First-principles data

Cu₂AgSbTe₄ [I4̄2m, no. 121], neutral Vac_Ag, pure-element reservoirs, 40-atom supercell | MS0 (remark: doubtful: it includes the strain energy of another functional's geometry) | energy of formation: 0.65 eV
RbLi2BiCl6 [R-3] | HISS | calculated direct band gap: 5.175 eV | hole conductivity effective mass (directional harmonic mean): 4.303 mₑ
Bi₂Sb₂S₃Te₃ [C2/m, no. 12], neutral Vac_S (6-fold site), calculated in a cell of 30 atoms | r2SCAN+D3(BJ) | avg. 1NN radial relaxation around the defect (+ outward, − inward): -0.094 Å | largest displacement of a host atom: 0.113 Å
InPdTiZr [P4mm, no. 99], (110) face, d_slab = 8.5 Å | HSEsol | density of states N(E) averaged over approximately EF ± 0.2 eV: 0.686 states/eV per atom